We ran LAK + Landauer transport on the Σ19 (331)[1-10] symmetric tilt grain boundary in rock-salt ZrN (remark: the same calculation in r2SCAN missed its lab check on pure metals' clean boundaries) and found that its resistance–area product (RA) is 1.14 fΩ m², its average electron reflection coefficient is 56.5 % and its ballistic Landauer conductance per unit area is 0.4958 ×10¹⁵ S/m².